Computed values

Within r²SCAN+rVV10, a single NO molecule on freestanding graphene with a pore formed by removing one six-carbon ring and capping each of the 6 edge atoms with one H (chemisorbed) (remark: bonds of the sheet break open; the molecule pulls one of the sheet's atoms from its place; one such state, which may not be the lowest) is found to have a minimum molecule–sheet distance d(O_mol–C_sheet) of 1.47 angstrom, an intramolecular N-O bond length of 1.407 angstrom, a maximum displacement magnitude u$_{max}$ among sheet atoms of 1.39 angstrom and a total spin magnetic moment of 1 μB.